Computed values

Ge(111), with one H on each top Ge atom, etch step (*Ge)GeH2Cl + HCl(g) → *GeH + GeH2Cl2(g) (HCl breaking the last Ge-Ge back bond), 1.25 nm² cell
functional: r2SCAN+rVV10
out-of-plane dipole change per cell at the transition state (relative to the surface before reaction, positive outwards): -0.22 e Å
q<sub>Hirshfeld</sub>(reacting Cl, TS): -0.32 e
q<sub>Hirshfeld</sub>(reacting H, TS): -0.05 e
Δμ per cell along the outward normal (final minus initial surface, any gaseous product removed): 0.17 e Å

Si0.5Ge0.5(100), with OH on each dimer's Si and H on its Ge, on alternate sides of the row, F atom (bonded to Si of the surface) of reacted NF3 (split into F2N (on Ge) and F (on Si)), coverage 0.82 per nm²
functional: PBEsol ΔSCF on r2SCAN+rVV10 geometries
remark: one random arrangement of the alloy; other products may be lower
F 1s core ionization energy (relative to the vacuum level of the surface with no adsorbate, calibrated using one experimental peak): 689.99 eV

elementary step HCOOH* → HCOO* + H* on (CH<sub>3</sub>)<sub>3</sub>CN-covered Mo(110) with 1.7 preadsorbed (CH<sub>3</sub>)<sub>3</sub>CN per nm², 1.75 nm² of surface per periodic cell
functional: optB88-vdW//rev-vdW-DF2
remark: the same calculation in rev-vdW-DF2 missed its lab check on clean surfaces' barriers; further bonds break past the saddle
reaction barrier measured from the adsorbed reactant: 0.51 eV
reverse E<sub>a</sub> relative to isolated adsorbed products: 1.75 eV

Rh [#225], atomic hydrogen adsorbed on the (111) surface, H adsorbed at the close-packed B step (triangular microfacet), coordinated to 2 Rh at its upper edge and 1 at its base, one adsorbate every 8.0 Å along the step, unreconstructed stepped (332) with 12.3 Å wide terraces
functional: PBEsol
remark: converged only to about 0.04 eV
work function minus that of the bare surface: 0.03 eV

gas-phase dissociation Fe(CO)4(PMe3) → Fe(CO)4 + PMe3
functional: ωB97M-V//ωB97X-D3(BJ)
remark: not checked against measurements; the double hybrid and the other functionals disagree; a ground state's spin is unsure
dissociation energy at 0 K: 1.86 eV

baddeleyite-type HfO<sub>2</sub>, complex of Hf-site W and interstitial H, spin magnetic moments of 1 and 2 μB in charge states +2 and +1, respectively, metastable in charge state +1
functional: r²SCAN
remark: the spin is unsure; the pair isn't bound at some charges; such values missed their lab check
Franck–Condon shift d<sub>FC</sub> in charge state +2, from the geometry of charge state +1: 0.90 eV
Huang–Rhys factor for lattice relaxation after the charge-state change +1 → +2, evaluated in charge state +2: 17
ħω_eff, charge state q = +2, along the +2/+1 configuration coordinate: 44 meV
Franck–Condon shift d<sub>FC</sub> in charge state +1, from the geometry of charge state +2: 0.91 eV
Huang–Rhys factor for lattice relaxation after the charge-state change +2 → +1, evaluated in charge state +1: 18
ħω_eff, charge state q = +1, along the +2/+1 configuration coordinate: 43 meV

C [#227], Mo on a lattice site, charge 0, spin 1, about Td symmetry, nucleus: Mo with 12 C at 1.86 to 2.59 Å, part of the defect and with the most spin
functional: PBEsol on HSE06 geometries
net unpaired spin inside the atomic Voronoi polyhedron: 1.372 electrons

one V adatom on free-standing monolayer 1H-MoS<sub>2</sub> with a pore made by emptying the three S columns around one ring, adatom at its binding site
functional: r2SCAN+rVV10
remark: this method missed its lab check
magnitude of z relative to the sheet midplane: 1.43 Å

amorphous In-Ga-Zn oxide (In:Ga:Zn = 3:1:1), O atom (bonded to 4 In at 2.10 to 2.19 Å), defect-free, quenched sample 5
functional: r2SCAN with semicore states
remark: such values missed their lab check; a learned potential made the glass
¹⁷O quadrupole coupling C_Q (eQV_zz/h): -1.34 MHz

TiSi [#62], vacancy-assisted Be migration, on the Si site, paired with a V_Si, axes b < c < a
functional: optB86b-vdW on r2SCAN geometries
remark: the same calculation in r2SCAN missed its lab check
diffusion activation energy at constant vacancy concentration: 2.68 eV

Zr_Ru substitutional defect in amorphous Ru<sub>50</sub>Ta<sub>50</sub>, site-averaged
functional: RPBE on r2SCAN geometries
remark: the same calculation in r2SCAN missed its lab check; a learned potential made the glass; some hops differ from the host atom's; only 1 site gave a value; sites were chosen for an easy hop of the host's atom
relative activation energy for vacancy hopping vs Ru (barrier difference less binding): -1.01 eV

Rh_Ir defect 0.6 Å beneath the Si-terminated (011) surface of IrSi, indexed with b < a < c
functional: rev-vdW-DF2
z(Rh) − z(top atoms of clean surface): -0.57 Å
off-center displacement of Rh: 0.03 Å
nearest-neighbor Rh–Si distance: 2.37 Å
nearest-neighbor Rh–Ir distance: 2.80 Å
net Bader charge of Rh: -0.81 e
maximum host-atom displacement Δr<sub>max</sub>: 0.06 Å

amorphous indium gallium oxide with an atomic In:Ga ratio of 2:1, Ga atom (bonded to 5 O at 1.85 to 2.07 Å), pristine, quenched model 5
functional: LAK on r2SCAN geometries
remark: such values missed their lab check; a learned potential made the glass
⁷¹Ga quadrupolar coupling constant C_Q: 13.5 MHz

fluorinated TiO<sub>2</sub>(anatase)(101), 5.2 terminal / 5.2 bridging F per nm², with 2.6 O per nm² replaced by 2 F each, simulation cell with a 1.16 nm² cross-section parallel to the surface
functional: r2SCAN+rVV10
remark: a rebuilt layer, which a real surface needn't reach
mean q<sub>Bader</sub> of added F (bound to 2 Ti, at least one of them > 0.6 Å above the F): -0.71 e
mean bonded F–Ti interatomic distance for introduced fluorine (coordinated by 2 Ti, at least one exceeding its height by more than 0.6 Å): 1.989 Å

non-crystalline LaAlO<sub>3</sub>, reaction Al-O + CH3OH → Al-OCH3 + H-O of one molecule with one Al-O bond, at one 1.75 Å bond picked as typical, with the attacked Al bonded to 4 O, and the leaving O to 2 Al and 2 La at angles of 85°, 121° and 126° to the bond, before the molecule comes
functional: r2SCAN+rVV10
remark: a learned potential made the glass
attacked-Al Bader charge: 2.47 e
net Bader charge on the departing O: -1.63 e

diamond cubic Si [Fd-3m], Bi on Si's site next to S on Si's site, charge 0, spin 1/2, about Cs symmetry, nucleus: Bi with 3 Si at 2.62 Å, part of the defect, 3.82 Å from the atom with the most spin
functional: PBEsol on HSE06 geometries
remark: probably depends on the cell's size
net unpaired spin inside the atomic Voronoi polyhedron: 0.008 electrons